TPSS predicts that the In₂S₃ (112̄0) surface (#167) (film 13.1 angstroms in thickness) has an electron affinity χ of 5.53 eV.
DFT-HSE06 predicts that a Cd-for-Cu substitution (Cd(Cu)) (next to 8 Au and 4 Zn) in Au₄Cu₃Zn (#12) (1-in-12 replacement) has a DOS near EF (about ±0.4 eV) of 0.252 states/eV per atom.
DFT-PBEsol predicts that the Mn₆Rh₅Pd (010) surface (#65) (film 12.7 angstroms in thickness) has a net magnetization of 2.10 μ_B/atom.
DFT-HSE06 predicts that the (10-10) surface of La3IrNi2Zn3 (P-62m) (18.5 Å film) has a calculated band gap Eg of 0.00 eV.
DFT-PBEsol gives Li substituting for Ag (site 1 of 2) in Ag4Al5 (P-1) (1 in 16) a substitutional energy of -0.31 eV.
WC gives GaAl₂P₂Sb (#119) (remark: doubtful: it includes the strain energy of another functional's geometry) an E_form of -0.32 eV/atom.
DFT-r2SCAN gives a neutral W-on-V antisite in Nb2VWC3 (R3m) (28-atom cell) an average outward displacement of the defect's nearest neighbors of 0.034 angstrom and a maximum atomic displacement in the host lattice of 0.034 angstrom.
r²SCAN+SOC gives Sc₃VRu₄ (#123) a DOS near EF (about ±0.2 eV) of 0.430 states/eV per atom.
DFT-r2SCAN gives the Ru₅Co₂ (112̄0) surface (#166) (film 6.6 angstroms in thickness) a DOS near EF (about ±0.2 eV) of 1.106 states/eV per atom, a spin polarization P close to the Fermi level of -12.75 % and a maximum site-projected spin moment of 1.989 μ_B.
mTASK gives ScAlO₃ (#11) a conduction-band effective mass of 3.23 m0.
OFR2 gives Pd₂Si (#189) a calculated band gap Eg of 0.00 eV. When Pd2Si (P-62m) is measured, the band gap is 0 eV (a metal, no gap).
DFT (LDA) predicts that a neutral H interstitial (Hᵢ) in wurtzite-stannite Cu₂MnGeS₄ (cell size N_atoms = 32) has a net spin magnetisation per cell of 19 μ_B and a maximum site-projected spin moment of 4.002 μ_B.